Computed values

Crystal; System; Functional; Remark; Result
NH₂/NH-terminated β-Si₃N₄(0001) (6.0 NH₂/nm², 6.0 NH/nm²); etch step (*N)2(*NH)Si(OCH3) + HF(g) → (*N)2SiF(OCH3)···*NH2 (HF adding across the Si-N back bond (to *NH)), in-plane cell area of 1.50 nm²; rev-vdW-DF2//r²SCAN+rVV10; not checked against measurements; "adsorption energy of the pre-reaction complex (negative if exothermic) -0.72 eV; product energy minus the sum of the isolated reactant energies 0.34 eV; ΔE_rxn (separated reactants → product, best site found) 0.25 eV"
stepped 4H-SiC(0001) surface with bilayer steps, H-terminated except at the reaction site; "reaction N2(g) → N2* (addition to dangling bonds; one N atom bonds to each site) at two neighbouring atoms of a step's edge (bare C and bare C), surface supercell of 2.62 nm²"; rev-vdW-DF2//r²SCAN+rVV10; not checked against measurements; "precursor-state adsorption energy before reaction (negative = bound) -0.12 eV; reaction energy with the separated reactants as the zero of energy, to the product 0.27 eV"
dimer-reconstructed Si(100)-(2×1) surface with each dimer atom capped by one H; etch step (*Si)2(*SiH)Si(OH) + HF(g) → (*Si)2SiF(OH) + *SiH2 (HF breaking the Si-Si dimer bond), cell area 1.18 nm²; rev-vdW-DF2//r²SCAN+rVV10; not checked against measurements; "adsorption energy of the unreacted molecule (negative = exothermic) -0.50 eV; reaction energy with the separated reactants as the zero of energy -1.43 eV"
Ge(100)-(2×1):OH,H with one OH and one H per dimer and the OH groups aligned along one side of the row; reaction O-H* + AlCl3 → O-AlCl2* + HCl (first ligand exchange), surface supercell of 1.28 nm²; rev-vdW-DF2//r²SCAN+rVV10; not checked against measurements; "precursor-state adsorption energy before reaction (negative = bound) -2.19 eV; reaction energy after desorption of the gaseous product, relative to the separated reactants -1.13 eV; reaction energy ΔE, separated reactants → adsorbed products (before desorption) -1.37 eV; E_des of the gaseous product 0.23 eV"